face-centered cubic elemental tin
functional: PET-MAD-S 1.6 (machine-learned potential)
energy referenced to the white-tin (A5) structure: 107.9 meV per atom

LaLuAl2O6 (P-3m1)
functional: r2SCAN meta-GGA
orientationally averaged effective hole mass (harmonic average): 2.058 m₀

BaSrCuO3 (Imm2)
functional: revTPSS
remark: doubtful: it includes the strain energy of another functional's geometry
ΔH_f: -1.99 eV/atom

Pb2TlNbO6 (Amm2)
functional: DFT-LDA
calculated band gap: 1.42 eV

Fe5Co3Ni2 (Cmmm)
functional: DFT (PBEsol)
magnetic moment per atom: 2.01 μB per atom

Ge3N4 (trigermanium tetranitride) (I-43d), ε_biax = -1.5% in the (110) plane
functional: DFT (PBE)
remark: doubtful
orientationally averaged effective hole mass (harmonic average): 1.512 m₀
strain energy: 6.679 meV per atom

tetragonal calcium dichloride, under 6 GPa
functional: SCAN
average electron effective mass: 0.78 m₀

ordered W0.5Mo0.5S2, two-dimensional crystal, uniaxial strain of -0.75% parallel to the shortest primitive vector
functional: DFT (PBE)
E_vac − E_VBM: 5.80 eV

ReSeTe, two-dimensional crystal
functional: DFT (PBE)
remark: doubtful
work function: 4.14 eV

Li4CaN2 (I41/amd), +2.4% biaxial strain in (001), no Poisson relaxation
functional: SevenNet-l3i5 (machine-learned potential)
strain energy: 6.353 meV per atom
avg. in-plane stress (+ = tension): 3.069 GPa

Co3NiGeSi3 (R3)
functional: DFT (PBEsol)
lattice parameter a: 6.273 Å
lattice parameter c: 7.758 Å
D_calc: 7.394 g/cc
average nearest-neighbor distance: 2.316 Å
shortest Co–neighbor distance in the first coordination shell: 2.300 Å
longest Co–neighbour distance in the first coordination sphere: 2.775 Å

ordered Ga0.5Al1.5O3 (R3)
functional: r2SCAN meta-GGA
orientationally averaged effective hole mass (harmonic average): 1.792 m₀

Ti4In2CN (P-3m1), -1.5% axial strain in the [11-20] direction
functional: DFT (PBEsol)
volume per atom: 14.3 Å^3/atom

ZrWO5 (Pmm2), under 5 GPa
functional: DFT (PBE)
volume per atom: 13.1 Å^3/atom

Sc4AlN5 (Immm), +1.5% biaxial strain in the (001) plane
functional: HSE03
calculated band gap: 1.10 eV

Cd2ZnSTe2 (P3m1)
functional: HSEsol
calculated band gap: 0.61 eV